First-principles data

| Crystal | System | Functional | Remark | ΔE(∞), reactants and products each at infinite separation [eV] |
|---|---|---|---|---|
| a Si dangling bond (backed by three Si) near the interface of SiO2 on Si0.75Ge0.25(001) strained to Si | 0.8 Å into the Si0.75Ge0.25 from interface 2, total charge 0, reaction: Si• + H2 → Si-H + H | RPBE | one path at one site in one model; an end point may not be fully relaxed; the same calculation in HSE06 missed its lab check | 1.41 |
| threefold-coordinated Si atom bonded to two Si and one O, close to the HfO2/Si(001) interface | 0.4 Å into the Si from interface 1, the upper (001) face of Si against HfO2, total charge 0, reaction: Si• + H2 → Si-H + H | r²SCAN+rVV10 | one path at one site in one model; the same calculation in HSE06 missed its lab check | 1.01 |
| a Si dangling bond (backed by three Si) near the interface of HfSiO4 on Si(001) | 0.6 Å into the Si from interface 1, the upper (001) face of Si against HfSiO4, total charge 0, reaction: Si• + HF → Si-F + H | hybrid DFT (HSE06) | one path at one site in one model; not checked against measurements | 0.48 |
| Ge dangling bond backed by two Si and one Ge near the interface of SiO2 on relaxed Si0.25Ge0.75(001) | 1.4 Å into the Si0.25Ge0.75 from interface 1, total charge 0, reaction: Ge• + HCl → Ge-Cl + H | RPBE | one path at one site in one model; not checked against measurements | 2.24 |